Calculated properties

Within GFN1-xTB (tight binding), beta-Ti (remark: doubtful: the cell is unstable against strain in DFT) is found to have an elastic tensor component C<sub>11</sub> of 107.4 GPa, an elastic tensor component C<sub>12</sub> of 153.1 GPa and an elastic tensor component C<sub>44</sub> of 93.82 GPa.
CdRuP2 (space group R3m) was studied in PET-OMat-S (machine-learned potential), where its elastic tensor component C<sub>11</sub> equals 99.03 GPa, its elastic tensor component C<sub>12</sub> equals 105.6 GPa, its elastic tensor component C<sub>13</sub> equals 59.33 GPa, its elastic tensor component C<sub>33</sub> equals 97.33 GPa and its elastic tensor component C<sub>44</sub> equals -13.09 GPa.
ordered PbZr<sub>0.5</sub>Ti<sub>0.5</sub>O<sub>3</sub> (space group R3m, No. 160) was studied in PET-OMat-S (machine-learned potential) (remark: doubtful: the cell is unstable against strain in DFT), where its elastic tensor component C<sub>11</sub> equals 205.7 GPa, its elastic tensor component C<sub>12</sub> equals 97.46 GPa, its elastic tensor component C<sub>13</sub> equals 58.02 GPa, its elastic tensor component C<sub>33</sub> equals 164.7 GPa and its elastic tensor component C<sub>44</sub> equals -5.94 GPa.
PbCaCd<sub>2</sub>O<sub>4</sub> (space group P4/mmm, No. 123) was studied in MACE-MPA-0 (machine-learned potential), where its elastic tensor component C<sub>11</sub> equals 204.9 GPa, its elastic tensor component C<sub>12</sub> equals 128.2 GPa, its elastic tensor component C<sub>13</sub> equals 12.22 GPa, its elastic tensor component C<sub>33</sub> equals 114.8 GPa and its elastic tensor component C<sub>44</sub> equals -11.33 GPa.
BaZnF<sub>4</sub> (space group R-3m, No. 166) was studied in SevenNet-0 (machine-learned potential) (remark: doubtful: the cell is unstable against strain in DFT), where its elastic tensor component C<sub>11</sub> equals 47.14 GPa, its elastic tensor component C<sub>12</sub> equals 90.74 GPa, its elastic tensor component C<sub>13</sub> equals 49.98 GPa, its elastic tensor component C<sub>33</sub> equals 69.69 GPa and its elastic tensor component C<sub>44</sub> equals 32.48 GPa.
Within PET-MAD-S 1.6 (machine-learned potential), CsCl-type LiAu is found to have an elastic tensor component C<sub>11</sub> of 53.75 GPa, an elastic tensor component C<sub>12</sub> of 60.29 GPa and an elastic tensor component C<sub>44</sub> of 38.71 GPa.
Within PET-OMat-S (machine-learned potential), V<sub>2</sub>C (space group Fd-3m, No. 227) (remark: doubtful: the cell is unstable against strain in DFT) is found to have an elastic tensor component C<sub>11</sub> of 158.0 GPa, an elastic tensor component C<sub>12</sub> of 193.5 GPa and an elastic tensor component C<sub>44</sub> of 89.46 GPa.
PdAu<sub>3</sub>In (space group P3m1, No. 156) was studied in PET-OMat-S (machine-learned potential), where its elastic tensor component C<sub>11</sub> equals 109.0 GPa, its elastic tensor component C<sub>12</sub> equals 90.92 GPa, its elastic tensor component C<sub>13</sub> equals 85.19 GPa, its elastic tensor component C<sub>33</sub> equals 146.8 GPa and its elastic tensor component C<sub>44</sub> equals -0.95 GPa.
NaBrF (space group I4/mmm, No. 139) was studied in PET-MAD-S 1.6+D3(BJ) (machine-learned potential) (remark: doubtful: the cell is unstable against strain in DFT), where its elastic tensor component C<sub>11</sub> equals 70.16 GPa, its elastic tensor component C<sub>12</sub> equals 6.10 GPa, its elastic tensor component C<sub>13</sub> equals 9.73 GPa, its elastic tensor component C<sub>33</sub> equals 89.11 GPa and its elastic tensor component C<sub>44</sub> equals -6.76 GPa.
Within MACE-MPA-0 (machine-learned potential), Pb<sub>4</sub>ZnSnTe<sub>6</sub> (space group P-3m1, No. 164) (remark: doubtful: the cell is unstable against strain in DFT) is found to have an elastic tensor component C<sub>11</sub> of 34.52 GPa, an elastic tensor component C<sub>12</sub> of 50.83 GPa, an elastic tensor component C<sub>13</sub> of 31.05 GPa, an elastic tensor component C<sub>33</sub> of 61.90 GPa and an elastic tensor component C<sub>44</sub> of 9.78 GPa.
LuScTa2O8 (space group I-4) was studied in MACE-MPA-0 (machine-learned potential), where its elastic tensor component C<sub>11</sub> equals 213.6 GPa, its elastic tensor component C<sub>12</sub> equals 189.6 GPa, its elastic tensor component C<sub>13</sub> equals 62.09 GPa, its elastic tensor component C<sub>33</sub> equals 211.5 GPa and its elastic tensor component C<sub>44</sub> equals -13.36 GPa.
Within DFT (PBEsol), InAlBN<sub>3</sub> (space group P3m1, No. 156) (remark: doubtful: the cell is unstable against strain in DFT) is found to have an elastic tensor component C<sub>11</sub> of 92.67 GPa, an elastic tensor component C<sub>12</sub> of 307.5 GPa, an elastic tensor component C<sub>13</sub> of 109.2 GPa, an elastic tensor component C<sub>33</sub> of 513.9 GPa and an elastic tensor component C<sub>44</sub> of 60.99 GPa.
PbHgS<sub>2</sub> (space group P3m1, No. 156) was studied in MACE-MPA-0 (machine-learned potential), where its elastic tensor component C<sub>11</sub> equals 44.07 GPa, its elastic tensor component C<sub>12</sub> equals 23.02 GPa, its elastic tensor component C<sub>13</sub> equals 22.61 GPa, its elastic tensor component C<sub>33</sub> equals 38.92 GPa and its elastic tensor component C<sub>44</sub> equals -6.98 GPa.
Within SevenNet-l3i5 (machine-learned potential), YGaN<sub>2</sub> (space group P3m1, No. 156) (fixed InGaN<sub>2</sub> cell) is found to have an elastic tensor component C<sub>11</sub> of 217.6 GPa, an elastic tensor component C<sub>12</sub> of 119.8 GPa, an elastic tensor component C<sub>13</sub> of 146.9 GPa, an elastic tensor component C<sub>33</sub> of 262.2 GPa and an elastic tensor component C<sub>44</sub> of -2.45 GPa.
Within MACE-MPA-0 (machine-learned potential), KCuO (space group F-43m, No. 216) is found to have an elastic tensor component C<sub>11</sub> of 107.5 GPa, an elastic tensor component C<sub>12</sub> of 14.16 GPa and an elastic tensor component C<sub>44</sub> of -732.0 GPa.
ScBAs2 (space group P3m1) was studied in MACE-MPA-0 (machine-learned potential) (remark: doubtful: it relaxed to a cell whose proportions differ from the given one's by over 8%), where its elastic tensor component C<sub>11</sub> equals 77.07 GPa, its elastic tensor component C<sub>12</sub> equals 37.36 GPa, its elastic tensor component C<sub>13</sub> equals 30.78 GPa, its elastic tensor component C<sub>33</sub> equals 150.1 GPa and its elastic tensor component C<sub>44</sub> equals -30.51 GPa.